Simulation summary

| formula | space group | method | DOS within ~0.2 eV of EF [states/eV per atom] |
|---|---|---|---|
| tetragonal Na2NiH4 | I4/mmm | PBEsol+SOC | 0.142 |